* InGaB2As4 (P1): HSE calculated largest energy gap near the Fermi level 0.833 eV, calculated highest occupied to lowest unoccupied eigenvalue gap 0.833 eV
* Cr3Ir (Pm-3n), Cd substitutional on Ir (Cd_Ir), 1-in-8 replacement: GGA-PBEsol substitutional energy 2.6 eV
* NbTi2SiC4(11-20) slab (P3m1), 4.9 Å thick film: HSE workfunction 3.8 eV
* Au3AgSn2(010) slab (Cmcm), 7.6 Å thick film: r2SCAN+SOC workfunction 4.2 eV
* Sc6BSe5 (C2/m), Br substituting for Se (site 3 of 3), 1 in 15: SCAN+rVV10 D(E) averaged from about 0.4 eV below to about 0.4 eV above E_F 0.446 states/eV per atom
* Hf4ZrSe6Te4 (P3m1): GGA-PBEsol D(E) averaged from about 0.4 eV below to about 0.4 eV above E_F 0.241 states/eV per atom
* Sc2PtPdGa4 (Amm2): PET-OMAD-S (machine-learned potential) lowest optical phonon frequency at Γ (imaginary shown as negative) 80.18 cm-1
* Pd2Ni3 (R-3m): EAM (force field) elastic constant C44 48.11 GPa, Poisson's ratio (Voigt–Reuss–Hill average) 0.340, speed of sound (longitudinal, polycrystalline) 4.693 km s⁻¹, speed of sound (shear waves, polycrystal) 2.314 km s⁻¹, Debye temperature (elastic) 331.0 K
* BaCaZn(110) slab (P4/mmm), 8.2 Å thick film: GGA-PBEsol workfunction 2.7 eV
* vacancy-ordered double perovskite Rb2ZrCl6(111) slab, 17.5 Å thick film: BEEF-vdW ionization potential 7.3 eV
* Ru: optB88-vdW D(E) averaged from about 0.4 eV below to about 0.4 eV above E_F 0.818 states/eV per atom
* RuCo4AlSi4 (Amm2): r²SCAN D(E) averaged from about 0.4 eV below to about 0.4 eV above E_F 0.227 states/eV per atom, spin polarization near E_F 42.27 %, largest local magnetic moment (spin contribution) 0.927 μB